At the PBEsol level, B1 Ga1 N1 Sb1 in R3m, no. 160 shows a ΔEf of 0.0 eV atom⁻¹.
At the PBE level, TaMo2Si6 in C222 shows a ΔEf of -0.5 eV atom⁻¹.
According to PBE, AgCl in Pm-3m has a ΔEf of -0.3 eV atom⁻¹. When AgCl (Fm-3m) is measured, the formation enthalpy is -30.36 kcal/mol, or -0.6583 eV/atom (298.15 K).
According to TPSS, Hf2Zr2N3 in R3m (remark: doubtful: it includes the strain energy of another functional's geometry) has a ΔEf of -1.6 eV atom⁻¹.
According to PBE, Cu2HgSnO4 in I-42m has a ΔEf of -0.6 eV atom⁻¹.
According to SCAN, As1 B1 In4 P4 in Imm2, no. 44 has a ΔEf of -0.1 eV atom⁻¹.
According to MACE-MPA-0 (machine-learned potential), Mo1 S1 Te1 in R3m, no. 160 (remark: doubtful: it includes the strain energy of another functional's geometry) has a ΔEf of -0.5 eV atom⁻¹.
At the PBEsol level, Ca2TiTaO6 in I4/m shows a ΔEf of -3.1 eV atom⁻¹.
According to PET-OMat-S (machine-learned potential), Na1 Sb1 in P6₃/mmc, no. 194 (initially wurtzite) has a ΔEf of 0.3 eV atom⁻¹. When Na1 Sb1 (monoclinic, P21/c) is measured, the formation enthalpy is -15.8 kcal/mol, or -0.343 eV/atom (298 K).
At the MACE-MPA-0 (machine-learned potential) level, Ag6 Al1 Sn1 in Pmm2, no. 25 shows a ΔEf of 0.0 eV atom⁻¹.
According to SevenNet-l3i5 (machine-learned potential), Al1 N2 Ta1 in P-3m1, no. 164 has a ΔEf of -1.0 eV atom⁻¹.
According to PBE, Pb3BPO3 in P63/mmc has a ΔEf of -1.1 eV atom⁻¹.
According to PBEsol, Mo1 N3 Zr2 in Immm, no. 71 has a ΔEf of -1.4 eV atom⁻¹.
At the rev-vdW-DF2 level, Ge1 O2 Sn1 in P2₁/m, no. 11 shows a ΔEf of -1.3 eV atom⁻¹.
At the PET-OMAD-S (machine-learned potential) level, C1 Ge1 Ta2 in Immm, no. 71 shows a ΔEf of -0.2 eV atom⁻¹.
According to PBE, C1 In2 S1 in P3m1, no. 156 has a ΔEf of 0.2 eV atom⁻¹.